First-principles data

Calculations on Cr$_{2}$TiS$_{4}$ (space group Cm) with r²SCAN yield a formation energy of -1.21 eV atom⁻¹.
Calculations on ZnMn2GaO6 (space group P1) with r2SCAN+U yield an average QTAIM charge of Zn of 1.37 e, an average QTAIM charge of Mn of 1.94 e, an average QTAIM charge of Ga of 1.99 e and an average QTAIM charge of O of -1.21 e.